Mn3P (Cmcm) by GGA-PBEsol => longest distance from Mn to its first shell of neighbours 2.697 Å